Within PBEsol, RbNaLiAsCl6 (R3, no. 146) (remark: doubtful) is found to have a hole mass (harmonic mean over directions) of 4.776 m_e. Ag2SnSe3 (Cmc2_1, no. 36) was studied in HSE06 (remark: doubtful), where its hole mass (harmonic mean over directions) equals 0.247 m_e. Within MS1, Zr3Ti2S10 (C2/m, no. 12) is found to have a hole mass (harmonic mean over directions) of 0.727 m_e. Mg3BeC2 (Pn-3m) was studied in SG4, where its hole mass (harmonic mean over directions) equals 0.355 m_e and its highest zone-centre vibration of the computed cell equals 577.1 cm⁻¹. Cs3RbAu4O4 (Imm2, no. 44) was studied in r2SCAN (remark: doubtful), where its hole mass (harmonic mean over directions) equals 5.050 m_e. Within r²SCAN+rVV10, Ba3Zn2NiO6 (C2) is found to have a hole mass (harmonic mean over directions) of 2.181 m_e, a largest spin moment on one atom of 1.552 μB and an energy of mixing from BaZnO2 and BaNiO2 in the P3121 structure of 7.939 meV/atom. InBi3SSeTe4 (Cm) was studied in rVV10 (remark: doubtful), where its hole mass (harmonic mean over directions) equals 0.335 m_e. Within PBEsol, Cd2Si2As3P (C2, no. 5) is found to have a hole mass (harmonic mean over directions) of 0.148 m_e, a shear modulus (Hill average) of 34.18 GPa, a Young's modulus (Hill average) of 88.32 GPa, a highest zone-centre vibration of the computed cell of 448.6 cm⁻¹, an energy of mixing from CdSiP2 and CdSiAs2 in the I-42d structure of 2.738 meV/atom and a Poisson's ratio (Hill average) of 0.292. Within PBEsol, BaSn2O3 (Cmcm) is found to have a hole mass (harmonic mean over directions) of 0.285 m_e. Cs2PdH4 (P42/mnm) was studied in HSE06 (remark: doubtful), where its hole mass (harmonic mean over directions) equals 7.745 m_e. Within TASK, Mg2GeO4 (Pbam, no. 55) is found to have a hole mass (harmonic mean over directions) of 1.774 m_e. Cu2HgSnSeS3 (Cm) was studied in HSE06, where its hole mass (harmonic mean over directions) equals 0.272 m_e and its energy of mixing from Cu2HgSnSe4 and Cu2HgSnS4 in the I-42m structure equals 3.015 meV/atom. MgCdZn2Se2S2 (Cm, no. 8) was studied in PBEsol, where its hole mass (harmonic mean over directions) equals 0.397 m_e and its energy of mixing from MgCdZn2S4 and MgCdZn2Se4 in the R3m structure equals 5.345 meV/atom. Pb3Cd2S5 (C2/m, no. 12) was studied in r2SCAN, where its hole mass (harmonic mean over directions) equals 0.289 m_e. Ca3SiO4Br2 (P-1, no. 2) was studied in HSE06 (remark: doubtful), where its hole mass (harmonic mean over directions) equals 1.076 m_e. Within LDA, NaCdPS4 (I-4, no. 82) is found to have a hole mass (harmonic mean over directions) of 1.566 m_e. Ba5Ta2Nb2O15 (P3m1, no. 156) was studied in r2SCAN, where its hole mass (harmonic mean over directions) equals 1.521 m_e and its energy of mixing from Ba5Ta4O15 and Ba5Nb4O15 in the P-3m1 structure equals 0.125 meV/atom. Within r2SCAN, Fr8HfZrTe8 (Amm2, no. 38) is found to have a hole mass (harmonic mean over directions) of 1.563 m_e and an energy of mixing from Fr4HfTe4 and Fr4ZrTe4 in the I-42m structure of 0.025 meV/atom. Within r2SCAN, Ga4Se3Te3 (Cm, no. 8) (remark: doubtful) is found to have a hole mass (harmonic mean over directions) of 0.895 m_e. Within PBEsol, Cu2HgSiS4 (I-42m, no. 121) is found to have a hole mass (harmonic mean over directions) of 0.326 m_e, a shear modulus (Hill average) of 30.44 GPa, a Young's modulus (Hill average) of 81.59 GPa, an elastic constant C11 of 112.8 GPa and an elastic constant C12 of 75.45 GPa. Pb4SnSe4Te (Cm, no. 8) was studied in r2SCAN (remark: doubtful), where its hole mass (harmonic mean over directions) equals 0.117 m_e. SrMgZn3O5 (Cm, no. 8) was studied in PBEsol (remark: doubtful), where its hole mass (harmonic mean over directions) equals 0.916 m_e. Within r2SCAN, LiGaSeS (I212121) is found to have a hole mass (harmonic mean over directions) of 0.580 m_e, a median energy of the optical transitions of 6.517 eV and an energy of mixing from LiGaS2 and LiGaSe2 in the I-42d structure of 5.092 meV/atom. Within HSE06, LaPtSbO6 (P312, no. 149) (remark: doubtful) is found to have a hole mass (harmonic mean over directions) of 2.152 m_e. Within r2SCAN, Zn2Ta3NbN8 (R-3m) is found to have a hole mass (harmonic mean over directions) of 0.311 m_e. alpha-ZrNCl (Pmmn, no. 59) was studied in LDA (remark: doubtful), where its hole mass (harmonic mean over directions) equals 0.663 m_e. Be3HgTe4 (P-43m, no. 215) was studied in r2SCAN, where its hole mass (harmonic mean over directions) equals 0.276 m_e, its shear modulus (Hill average) equals 29.14 GPa, its Young's modulus (Hill average) equals 74.11 GPa, its elastic constant C11 equals 82.92 GPa, its elastic constant C12 equals 39.62 GPa and its elastic constant C44 equals 35.56 GPa. InGaF6 (R-3, no. 148) was studied in GAM (remark: doubtful), where its hole mass (harmonic mean over directions) equals 3.881 m_e. W2S3Te (C2/m, no. 12) was studied in BEEF-vdW, where its hole mass (harmonic mean over directions) equals 0.841 m_e. Within HSE06, RbNbI4Cl2 (P-1, no. 2) is found to have a hole mass (harmonic mean over directions) of 0.500 m_e. Within HSE06, CdNiF4 (Cmmm, no. 65) (remark: doubtful) is found to have a hole mass (harmonic mean over directions) of 7.133 m_e. Within vdW-DF2, Bi5SbS2Te7 (Cm, no. 8) is found to have a hole mass (harmonic mean over directions) of 0.309 m_e.